Sr2PdSe (R-3m); PBEsol (remark: doubtful); total (electronic + ionic) dielectric constant 18.3
tetragonal caesium azide; r2SCAN; total (electronic + ionic) dielectric constant 5.7
LiCNS (R3m); PBEsol; total (electronic + ionic) dielectric constant 4.1
magnesium cadmium zinc oxide (Mg2CdZn3O6) (P3m1), +0.8% biaxial strain parallel to (10-10); r2SCAN; total (electronic + ionic) dielectric constant 19.2
β-bismuth orthotantalate; r2SCAN; total (electronic + ionic) dielectric constant 53.6 [measured: BiTaO4 (phase not stated): static permittivity 43.5 (ceramic, at microwave frequency)]
LaBr2Cl (Cmcm); PBEsol; total (electronic + ionic) dielectric constant 8.3
hafnium zirconium titanium oxide (Hf2ZrTiO8) (Cmm2); PBEsol; total (electronic + ionic) dielectric constant 65.2
sodium calcium lead bromide (Na2CaPbBr6) (R3); PBEsol; total (electronic + ionic) dielectric constant 9.0
barium strontium calcium sulfide (Ba2SrCaS4) (Cmmm); PBEsol; total (electronic + ionic) dielectric constant 18.8
Rb2SrSnS4 (I-42m); r2SCAN; total (electronic + ionic) dielectric constant 8.2
cubic boron monoarsenide (F-43m), at 3 GPa; r2SCAN; total (electronic + ionic) dielectric constant 9.3
Ca4AsP11 (P1), +2% (100) biaxial strain, out-of-plane dimension fixed; r2SCAN; total (electronic + ionic) dielectric constant 18.7
Cs2SiH6 (Fm-3m); PBEsol; total (electronic + ionic) dielectric constant 6.4
cesium silver bromide (Cs2AgBr) (P4/mmm); PBEsol; total (electronic + ionic) dielectric constant 9.0
barium platinum hydride (Ba2PtH4) (I4/mmm); PBEsol; total (electronic + ionic) dielectric constant 15.0
Bi2TaNbO8 (P2); PBEsol; total (electronic + ionic) dielectric constant 46.3
SrLi2GeS2Se2 (C2), -1% biaxial strain parallel to (001); r2SCAN; total (electronic + ionic) dielectric constant 9.6
rubidium copper sulfide (RbCuS) (I4/mmm), I-4m2 before relaxation; PBEsol; total (electronic + ionic) dielectric constant 6.4
NiAs-type BaO (P63/mmc), -2.4% uniaxial strain along [1-100]; r2SCAN; total (electronic + ionic) dielectric constant 22.8 [measured: unstrained BaO (Fm-3m): static permittivity 34 (298 K)]
Ba2MgSeO6 (Fm-3m); PBEsol (remark: doubtful); total (electronic + ionic) dielectric constant 16.7
calcium magnesium cadmium oxide (CaMg2CdO4) (Cmmm), -3% biaxial strain parallel to (001); r2SCAN (remark: doubtful: two programs disagree under PBEsol); total (electronic + ionic) dielectric constant 28.0
SrCaO4 (C2); r2SCAN; total (electronic + ionic) dielectric constant 8.4
LiAlS2 (R-3m); PBEsol; total (electronic + ionic) dielectric constant 16.2
lanthanum ditelluride (C2/m); PBEsol (remark: doubtful); total (electronic + ionic) dielectric constant 27.1
titanium orthosilicate (Cmmm); PBEsol (remark: doubtful); total (electronic + ionic) dielectric constant 103.1 [measured: Ti0.5Si0.5O2 (alloy): static permittivity 23 (sol-gel film calcined at 600 C, 0.5 kHz to 13 MHz, approximate)]
strontium thioindate (I422); r²SCAN+D3(BJ)-ATM; total (electronic + ionic) dielectric constant 11.2
CaHN (I4mm); PBEsol; total (electronic + ionic) dielectric constant 15.3
potassium tantalum niobium oxide (K2TaNbO6) (Imm2), +2% biaxial strain parallel to (010); r2SCAN; total (electronic + ionic) dielectric constant 33.7 [measured: KTa0.50Nb0.50O3 (alloy): static permittivity 290 (at 12.5 GHz, 350 nm film on R-plane sapphire, resonant cavity)]
strontium bismuth oxide (SrBi2O4) (C2/m); r2SCAN; total (electronic + ionic) dielectric constant 26.0
barium strontium tin nitride (BaSrSn2N4) (I-4); PBEsol+D3(BJ)-ATM (remark: doubtful); total (electronic + ionic) dielectric constant 16.7
barium lanthanum sulfide (Ba3La4S9) (R3); PBEsol; total (electronic + ionic) dielectric constant 15.0
rubidium bisulfide (P21/m); PBEsol; total (electronic + ionic) dielectric constant 7.1